[HSE06] tetragonal Al4InP5 (space group I-4m2, no. 119) (remark: without LO-TO splitting): top zone-centre optical mode = 478 cm⁻¹
[PBEsol] monoclinic Cd3ZnS2Te2 (space group Cm, no. 8) (remark: without LO-TO splitting): top zone-centre optical mode = 297 cm⁻¹
[MACE-MPA-0 (machine-learned potential)] monoclinic Sn2Cu2Mg (space group C2/m, no. 12) (remark: without LO-TO splitting): top zone-centre optical mode = 217 cm⁻¹
[SevenNet-0 (machine-learned potential)] KS8 (space group I-4m2) (remark: doubtful: it relaxed to a cell whose proportions differ from the given one's by over 8%; without LO-TO splitting): top zone-centre optical mode = 624 cm⁻¹
[HSE06] tetragonal Cu2BaAs2 (space group P4/mmm, no. 123), at the lattice parameters of BaPd2As2 (remark: without LO-TO splitting): top zone-centre optical mode = 147 cm⁻¹
[MACE-MPA-0 (machine-learned potential)] Heusler Co2FeGe, [111] axis strained uniaxially by -0.8% (remark: without LO-TO splitting): top zone-centre optical mode = 228 cm⁻¹
[PET-OMat-S (machine-learned potential)] tetragonal NiPdCaP2 (space group I-4m2, no. 119), [001] axis strained uniaxially by +1.2% (remark: without LO-TO splitting): top zone-centre optical mode = 367 cm⁻¹
[r2SCAN] tetragonal Mg4SSe2Te (space group P-4m2, no. 115), [110] axis strained uniaxially by -0.8% (remark: without LO-TO splitting): top zone-centre optical mode = 345 cm⁻¹
[HSE06] tetragonal Cu2Sc3 (space group I4/mmm, no. 139), under 4 GPa (remark: without LO-TO splitting): top zone-centre optical mode = 226 cm⁻¹
[r2SCAN+D3(BJ)] rhombohedral lithium hafnium chloride (space group R-3, no. 148), [11-20] axis strained uniaxially by -2% (remark: without LO-TO splitting): top zone-centre optical mode = 339 cm⁻¹
[PBEsol] Ca2SF2 (space group P-3m1), +3% shear strain between [0001] and [1-100] (remark: without LO-TO splitting): top zone-centre optical mode = 327 cm⁻¹
[r2SCAN] orthorhombic MoCr2Nb2Ta (space group Cmmm, no. 65), under biaxial strain of -2.4% in the (010) plane (remark: without LO-TO splitting): top zone-centre optical mode = 285 cm⁻¹